DFT results

We ran PBE on ordered Sn$_{0.25}$Si$_{1.25}$Ge$_{0.5}$C (space group P3m1) (uniaxially strained by -1.2% along [1-100]) (remark: doubtful) and found that its strain energy is 0.946 meV per atom.